{"formula": "bare W(110) slab", "case": "reaction HfCp(NMe2)3 → Hf(C5H5)(NMe2)2* + NMe2* (HfCp(NMe2)3 = (cyclopentadienyl)tris(dimethylamido)hafnium) at a full inhibitor layer of bis(dimethylamino)dimethylsilane (bound by SiMe2(NMe2)2 → SiC4H12N* + C2H6N*; 1.3 per nm²), 1.48 nm² supercell", "xc": "optB88-vdW//r2SCAN+rVV10", "remark": "not checked against measurements; an unconfirmed saddle; the inhibitors move aside, over an unknown barrier", "E_TS relative to the separated reactants [eV]": 2.11, "E_a from the adsorbed state [eV]": 3.01, "inhibitor-induced shift in transition-state energy (inhibited minus uninhibited surface, each at its best site) [eV]": 4.34}
{"formula": "rhombohedral BaTiO3", "sg": "R3m", "case": "Ga on Ba's site", "xc": "HSE06", "remark": "this method missed its lab check", "most positive stable charge state [e]": 1, "lower end of the stable charge-state range [e]": -1}
{"formula": "Al(Me-amd)(C2H5) adsorbed on Al-terminated θ-CuAl2(001)", "case": "Me-amd: N,N'-dimethylacetamidinate", "xc": "rev-vdW-DF2", "minimum Al(ads)-Al(surf) bond distance [angstrom]": 2.61, "minimum adsorbate–surface N–Al distance [angstrom]": 1.97, "minimum adsorbate–surface C–Al distance [angstrom]": 2.11, "r_max(Al–C), adsorbate-internal bonds [angstrom]": 2.55, "longest C-C bond length in the adsorbate [angstrom]": 1.54, "r_max(Al–N), adsorbate-internal bonds [angstrom]": 1.98}
{"formula": "the gas-phase dissociation AsO2(OH) → AsO2 + OH", "xc": "PBE0-D3(BJ)//ωB97X-D3(BJ)", "remark": "not checked against measurements", "bond cleavage energy at 0 K [eV]": 3.06}